We ran r2SCAN molecular dynamics on a PKA on the Te sublattice of Sb2 Te3 (tetradymite structure, bonded to 3 Sb, 140-atom cell at 0 K, at r2SCAN+rVV10's lattice, kicked along [-0.48 1 -0.52 -0.01], 46° from pointing at a bonded neighbour, on a line that passes 0.2 Å from the Te atom 4.3 Å ahead, one trajectory after a recoil of 14.3 eV) and found that its ΔE_pot at 80.54 fs (relative to the pristine crystal) is 5.41 eV, its ΔE_pot at 119.08 fs (relative to the pristine crystal) is 7.45 eV, its ΔE_pot at 179.17 fs (relative to the pristine crystal) is 9.17 eV, its ΔE_pot at 261.67 fs (relative to the pristine crystal) is 9.26 eV, its ΔE_pot at 396.67 fs (relative to the pristine crystal) is 8.21 eV and its ΔE_pot at 591.67 fs (relative to the pristine crystal) is 6.49 eV.

We ran RPBE on r2SCAN geometries on a recoiling Si atom in Si3N4 (β-Si3N4 structure, bonded to 4 N, 182-atom cell at 0 K, kicked about 3° off [0001], 31° from pointing at a bonded neighbour, on a line that passes 0.1 Å from the Si atom 2.9 Å ahead, one trajectory after a recoil of 106 eV) (remark: not checked against measurements) and found that its maximum potential energy along the trajectory relative to the perfect crystal is 72.50 eV.

We ran DFT-r2SCAN on a PKA on the S sublattice of S2 W1 (2H polytype, bonded to 3 W, 150-atom cell at 0 K, at r2SCAN+rVV10's lattice, kicked about 3° off [0001], 47° from pointing at a bonded neighbour, on a line that passes 0.2 Å from the S atom 3.1 Å ahead, one trajectory after a recoil of 35.7 eV) (remark: not checked against measurements; may be off, as a trajectory didn't conserve energy well) and found that its maximum potential energy along the trajectory relative to the perfect crystal is 29.48 eV.

When a PKA on the Hf sublattice of Hf1 O2 (monoclinic baddeleyite structure, axes a < b < c, β = 99°, bonded to 7 O, 192-atom cell at 0 K, kicked about 3° off [010], 38° from pointing at a bonded neighbour, on a line that passes 1.3 Å from the O atom 1.6 Å ahead, one trajectory after a recoil of 42.8 eV) is calculated with RPBE on r2SCAN geometries (remark: not checked against measurements), the maximum potential energy along the trajectory relative to the perfect crystal is 29.04 eV.

When a PKA on the Ga sublattice of Ga1 Sb1 in #216 (bonded to 4 Sb, 144-atom cell at 0 K, kicked about 3° off [111], 3° from pointing at a bonded neighbour, on a line that passes 0.1 Å from the Sb atom 2.6 Å ahead, one trajectory after a recoil of 14.3 eV) is calculated with r2SCAN molecular dynamics (remark: the pseudopotentials are a few % off in the closest collision), the ΔE_pot at 6.61 fs (relative to the pristine crystal) is 1.02 eV, the ΔE_pot at 8.47 fs (relative to the pristine crystal) is 1.85 eV, the ΔE_pot at 12.41 fs (relative to the pristine crystal) is 4.67 eV, the ΔE_pot at 17.16 fs (relative to the pristine crystal) is 8.86 eV, the ΔE_pot at 26.77 fs (relative to the pristine crystal) is 5.90 eV and the ΔE_pot at 38.44 fs (relative to the pristine crystal) is 1.69 eV.

We ran RPBE on r2SCAN geometries on a recoiling Al atom in AlF3 (α-AlF3 structure, bonded to 6 F, 176-atom cell at 0 K, kicked along [1 -0.14 -0.86 -0.18], 22° from pointing at a bonded neighbour, on a line that passes 0.5 Å from the F atom 4.1 Å ahead, one trajectory after a recoil of 56.3 eV) (remark: not checked against measurements) and found that its maximum potential energy along the trajectory relative to the perfect crystal is 35.14 eV.

We ran r2SCAN molecular dynamics on a PKA on the Si sublattice of O2 Si1 (α-quartz structure, bonded to 4 O, 180-atom cell at 0 K, kicked along [-0.06 -0.94 1 0.29], 48° from pointing at a bonded neighbour, on a line that passes 1.2 Å from the O atom 1.1 Å ahead, one trajectory after a recoil of 35.7 eV) and found that its ΔE_pot at 37.63 fs (relative to the pristine crystal) is 24.42 eV, its ΔE_pot at 55.69 fs (relative to the pristine crystal) is 26.43 eV, its ΔE_pot at 81.59 fs (relative to the pristine crystal) is 26.88 eV, its ΔE_pot at 122.85 fs (relative to the pristine crystal) is 27.12 eV, its ΔE_pot at 186.17 fs (relative to the pristine crystal) is 24.41 eV and its ΔE_pot at 275.55 fs (relative to the pristine crystal) is 20.70 eV.

We ran r2SCAN molecular dynamics on a PKA on the Al sublattice of Al1 As1 in #216 (bonded to 4 As, 144-atom cell at 0 K, kicked along [1 1 0.17], 28° from pointing at a bonded neighbour, on a line that passes 0.5 Å from the Al atom 4.0 Å ahead, one trajectory after a recoil of 17.2 eV) and found that its ΔE_pot at 36.48 fs (relative to the pristine crystal) is 6.61 eV, its ΔE_pot at 54.83 fs (relative to the pristine crystal) is 11.08 eV, its ΔE_pot at 81.4 fs (relative to the pristine crystal) is 11.37 eV, its ΔE_pot at 123.01 fs (relative to the pristine crystal) is 13.58 eV, its ΔE_pot at 184.17 fs (relative to the pristine crystal) is 11.08 eV and its ΔE_pot at 273.57 fs (relative to the pristine crystal) is 9.11 eV.